[LDA] Rh7Zn (Fm-3m): density of states within about 0.2 eV of the Fermi level = 1.178 states/eV per atom
[PBEsol] RuPtPdCu (F-43m), on the lattice of FePtPdCu: density of states within about 0.2 eV of the Fermi level = 1.252 states/eV per atom, mean Fermi velocity = 2.400 10⁵ m/s, spin polarisation near the Fermi level = -18.49 %, largest spin moment on one atom = 1.107 μB
[MGGAC] orthorhombic CoRuMo (Amm2, #38), (001) plane strained biaxially by +0.5%: density of states within about 0.2 eV of the Fermi level = 0.924 states/eV per atom
[LDA] Co2Ga2Ge (P-3m1), +2% biaxial strain in the (0001) plane: density of states within about 0.2 eV of the Fermi level = 0.714 states/eV per atom
[LDA] AuHg4 (I4/mmm): density of states within about 0.2 eV of the Fermi level = 0.401 states/eV per atom
[HSE06] monoclinic NiCo2Fe3 (C2/m, #12), P = 9 GPa: density of states within about 0.2 eV of the Fermi level = 0.342 states/eV per atom, spin polarisation near the Fermi level = -45.10 %, largest spin moment on one atom = 3.087 μB
[r2SCAN] tetragonal Mg3Co4Ge (P4/mmm, #123), P = 10 GPa: density of states within about 0.2 eV of the Fermi level = 0.396 states/eV per atom, spin polarisation near the Fermi level = 24.93 %, largest spin moment on one atom = 1.360 μB
[r2SCAN] cubic AlZr3C (Pm-3m, #221), (001) plane strained biaxially by -0.5%: density of states within about 0.2 eV of the Fermi level = 0.418 states/eV per atom, energy relative to the unstrained cell = 0.939 meV/atom, mean in-plane stress, positive in tension = -1.647 GPa